According to DD-RSH-CAM, Li(Si) in alpha-trisilicon tetranitride (6c Wyckoff site, 4 N neighbors, mean distance 1.74 Å) (remark: this charge state isn't settled) has a shortest Li–N bond length, q = +3 of 1.92 Å, a Li dopant offset from the lattice site at q = +3 of 2.14 Å, a shortest Li–N bond length, q = 0 of 1.86 Å, a Li dopant offset from the lattice site at q = 0 of 1.18 Å, a shortest Li–N bond length, q = -1 of 1.81 Å and a Li dopant offset from the lattice site at q = -1 of 0.82 Å.